Calculations on ScAsO3 (R3c) with r²SCAN yield a cell volume per atom of 12.5 Å3/atom.